| compound | symmetry | functional | remark | net magnetic moment μ [μ_B/atom] |
|---|---|---|---|---|
| CrMo<sub>2</sub>O<sub>6</sub> | P2<sub>1</sub>/c, monoclinic | r2SCAN+U | - | 0.67 |
| TiNbMn<sub>2</sub>Ge<sub>2</sub> | P-62m, hexagonal | DFT (r2SCAN) | - | 0.94 |
| CaBi | P6<sub>3</sub>/mmc, hexagonal | DFT (r2SCAN) | - | 0.00 |
| YCrMoN<sub>4</sub> | Cmcm, orthorhombic | DFT (r2SCAN) | - | 0.00 |
| Ba<sub>5</sub>CAs<sub>2</sub> | C2/m, monoclinic | DFT (r2SCAN) | the magnetic order is undecided | 0.11 |
| GeNb<sub>2</sub>O<sub>7</sub> | P1, triclinic | r2SCAN+rVV10 | - | 0.00 |
| OsSe<sub>6</sub> | C2/m, monoclinic | r2SCAN+rVV10 | - | 0.00 |
| BiNbO<sub>4</sub> | P2<sub>1</sub>/c, monoclinic | r2SCAN+rVV10 | - | 0.00 |
| KMn<sub>3</sub>Fe<sub>2</sub>O<sub>8</sub>(OH)<sub>3</sub> | P6<sub>3</sub>/m, hexagonal | r2SCAN+U | - | 0.00 |
| Sn<sub>4</sub>C | P-3m1, trigonal | DFT (r2SCAN) | the magnetic order is undecided | 0.02 |
| Ba3YN3 | C2/m | DFT (r2SCAN) | the magnetic order is undecided | 0.01 |
| In<sub>2</sub>SiTe<sub>5</sub> | P-1, triclinic | r2SCAN+rVV10 | - | 0.00 |